Simulation summary

At the r2SCAN level, a Ni3Co4Fe(11-20) slab (R3m) (6.1 Å film) shows a computed bandgap energy of 0.0 eV. According to AM05, an Al3CuPt(11-20) slab (P3m1) (8.4 Å film) has a N(E) within ~0.2 eV of E_F of 0.284 states/eV per atom. According to CAM-B3LYP, the neutral phosphorus self-interstitial (P_i) in ordered AlP0.125As0.875 (R3) (64-atom cell) has a computed largest energy gap near the Fermi level of 3.271 eV, a computed HOMO-LUMO gap of 3.271 eV, a total spin moment per cell of 1 μB and a maximum spin magnetic moment on a single atom of 0.230 μB. According to rev-vdW-DF2, a freestanding sheet of 2H-tin disulfide (P-3m1) (2 layers) has a computed bandgap energy of 1.4 eV. Experiment gives SnS2 (P-3m1) a band gap of 2.27 eV (monolayer).